DFT results

CaPbTe$_2$, (11$\bar{2}$0)-oriented film, t$_{film}$ ≈ 9 Å, surface ∥ parent {110}_cubic; DFT-PBE; electron affinity χ 3.24 eV
SiSn (space group Amm2), (010) surface plane, hydrogen-terminated film, 12.7 Å thick; DFT-PBEsol; electron affinity χ 3.63 eV
NiTeSe (space group P3m1), (11$\bar{2}$0) surface plane, film 3.7 angstroms in thickness; DFT (r2SCAN); electron affinity χ 4.55 eV
AlGaN$_2$ (space group P$\bar{4}$m2), (100) surface plane, film 4.7 angstroms in thickness; PBE+D3(BJ); electron affinity χ 3.91 eV
In$_3$PAs$_2$ (space group P3m1), (11$\bar{2}$0) surface plane, film 4.3 angstroms in thickness; DFT-PBE; electron affinity χ 3.46 eV
Ga4PAs3 (space group R3m), (11-20) surface, 4.0 Å film; DFT-PBE; electron affinity χ 3.69 eV
zinc-blende GaSb (space group F-43m), (110) surface, 12.8 Å film; DFT-PBE; electron affinity χ 3.90 eV; vs experiment: electron affinity 4.06 eV (single crystal, (110) face, photoelectric threshold minus gap)
zinc-blende silicon carbide, (110) surface plane, hydrogen-terminated film, 15.5 Å thick; DFT-PBE; electron affinity χ 3.37 eV